crystal  space group  method  remark  E_mix (ref. Hf3S2Se2Te2 and Zr3S2Se2Te2, both C2) [meV per atom]
Hf2 S2 Se2 Te2 Zr1  C2  vdW-DF-cx  doubtful: it includes the strain energy of another functional's geometry  0.479
Hf1 S2 Se2 Te2 Zr2  C2  rVV10  -  0.669